Calculated properties

| Crystal | Case | Functional | Remark | Initial-state gallium 1s core-electron binding energy minus its mean value in the film without defects [eV] | Ga 1s binding energy shift in the initial-state approximation, relative to the same atom without the defect [eV] |
|---|---|---|---|---|---|
| a-InGaZnO$_{4}$ model prepared by cooling at 270 K/ps | Ga atom (bonded to 4 O; 3.11 Å from the defect) at an O vacancy holding one H (charge -1; as H on metal; the missing O was bonded to 2 In, 1 Ga and 1 Zn; nearest metals Zn at 1.8 Å, In at 1.8 Å, Ga at 1.9 Å, In at 2.7 Å and Ga at 3.3 Å) | r²SCAN | not checked against measurements; a learned potential made the glass; it may ionize in a larger cell; metals trap two of the electrons, and in HSE06 such forms are almost never as stable as charge +1; includes a lasting rearrangement of the glass; without the cell's charged background, about 0.2 eV higher per unit of positive charge; with the core hole its sign may differ | 0.10 | 0.08 |